Computed values

N on Ge's site with added H near the interface of pseudomorphic Si0.5Ge0.5 on Si(001), 3.1 Å into the Si0.5Ge0.5 from interface 1 by r2SCAN (remark: one site in one model; one charge is only metastable; the passivant doesn't stay bonded at the defect; the same calculation in HSE06 missed its lab check) => Fermi level position above the Si0.5Ge0.5 VBM where the stable charge state changes between -1 and -2 0.94 eV
V_Si near the SiO2/Si0.5Ge0.5(001) interface (Si0.5Ge0.5 pseudomorphic to Si), 0.9 Å into the Si0.5Ge0.5 from interface 1, at a site bonded to 1 Ge + 2 O + 1 Si by r2SCAN (remark: one site in one model; one charge is only metastable; the defect moves or rebonds away from this site; the same calculation in HSE06 missed its lab check) => Fermi level position above the Si0.5Ge0.5 VBM where the stable charge state changes between -1 and -2 1.63 eV